Computed values

Calculations on a Gd-for-Ga substitution in GaInZnO4 [R3m] (ordered approximant, zero net defect charge) with r²SCAN yield an on-site force constant of Gd along the softest direction of 18.7 eV/Å², a middle eigenvalue of the on-site force-constant matrix of Gd of 22.5 eV/Å² and a largest eigenvalue of the on-site force-constant matrix of Gd of 22.5 eV/Å².